First-principles data

Rh(CH2CHCH)(CO)2 adsorbed on the Rh(111) surface precovered with 9.9 × 10^14 O atoms/cm², slab cell with a surface area of 1.01 nm² by rev-vdW-DF2 (remark: the layer rearranges into a higher form than its reference, and a lower one may exist; the search may have missed a lower arrangement of the layer) -> shortest bond from adsorbate Rh to surface Rh 2.59 Å, shortest bond from adsorbate C to surface Rh 1.99 Å, longest Rh-C bond length within the adsorbate 2.27 Å, longest C-C bond length within the adsorbate 1.42 Å, longest C-O bond length within the adsorbate 1.17 Å